First-principles data

t-Hf0.5Zr0.5O2 (101) slab in vacuum (P42/nmc, 6 cation layers), indexed on a 3.6 × 3.6 × 5.2 Å cell, Hf and Zr in alternate planes, with 2 H2O taken up on each face, doped with 1 Si for Hf per 45 Å² cell, dopants in the outermost cation layer at the face with the higher vacuum level before doping / r2SCAN+rVV10 (remark: not checked against measurements) / solution energy (taking up α-cristobalite and giving off monoclinic HfO2): 0.321 eV per Si